Calculated properties

Compound  Space group  System  Functional  Remark  Surface energy [J/m²]
ordered InSe₀.₅S₀.₅  Pmn2₁  (100) surface plane, 4.1 Å slab  PET-OMat-S (machine-learned potential)  -  0.2
rock-salt ZrN  Fm-3m  (001) surface, 6.8 Å film  r²SCAN+rVV10  doubtful: it includes the strain energy of another functional's geometry  1.8
hafnium tantalum carbide (HfTaC₂)  R-3m  (11-20) surface plane, 6.4 Å slab  r2SCAN  -  3.7
petříčekite (CuSe₂)  -  (100) surface plane, 12.7 Å slab  PET-OMat-S (machine-learned potential)  -  0.4
MoNiSi  F-43m  (110) surface, 9.8 Å film  PET-OMat-S (machine-learned potential)  -  1.6
TiTaC2  R-3m  (11-20) surface, 9.3 Å film  PBE  doubtful: it includes the strain energy of another functional's geometry  3.5
hcp Rh  P63/mmc  (10-11) surface, 8.2 Å film  PBEsol  -  2.5
intermetallic Co₂Al₅  C2/m  (001) surface plane, 5.9 Å slab  LDA  -  1.7
barium aluminum antimonide (Ba₂AlSb)  Amm2  (010) surface plane, 7.9 Å slab  PET-OMat-S (machine-learned potential)  -  0.5
intermetallic FeCoNi  Imm2  (010) surface plane, 8.7 Å slab  PW91  doubtful: it includes the strain energy of another functional's geometry  2.6
intermetallic LaY  R3m  (11-20) surface plane, 5.5 Å slab  PET-OMAD-S (machine-learned potential)  -  0.8
rutile VO₂  -  (001) surface plane, 4.3 Å slab  PET-OMat-S (machine-learned potential)  -  1.7
Na₃LiAgCl₃Br₂  Imm2  (100) surface plane, 7.9 Å slab  r²SCAN+rVV10  -  0.4
intermetallic NiAu  R-3m  (10-10) surface plane, 6.5 Å slab  MACE-MPA-0 (machine-learned potential)  -  1.0
elpasolite Cs₂NaInCl₆  -  (110) surface plane, 7.4 Å slab  PET-OMat-S (machine-learned potential)  -  0.2
AlB2-type YB₂  P6/mmm  (11-20) surface plane, 11.5 Å slab  r2SCAN  -  2.1
palladium nickel germanide (PdNiGe)  P4/nmm  (100) surface plane, 7.3 Å slab  PET-OMAD-S (machine-learned potential)  -  1.7
magnesium zirconium nitride (MgZrN₂)  R-3m  (11-20) surface plane, 9.7 Å slab  r²SCAN+rVV10  doubtful: it includes the strain energy of another functional's geometry  2.8
rutile-type VF₂  -  (001) surface plane, 8.2 Å slab  CHGNet 0.3.0 (machine-learned potential)  -  0.8
Ga2InP2As  Imm2  (010) surface, 18.0 Å film  PET-OMAD-S (machine-learned potential)  -  0.8
Ag3Pt  Pm-3m  (111) surface, 4.6 Å film  PET-OMat-S (machine-learned potential)  -  0.9
ZrS  P63/mmc  (10-10) surface, 8.7 Å film  r²SCAN+SOC  doubtful: it includes the strain energy of another functional's geometry  1.3
SnSi₂CGe₂  I-4m2  (100) surface plane, 7.3 Å slab  PET-OMAD-S (machine-learned potential)  -  0.6
silver copper oxide (AgCuO₄)  Imma  (110) surface plane, 6.1 Å slab  PBEsol  -  0.4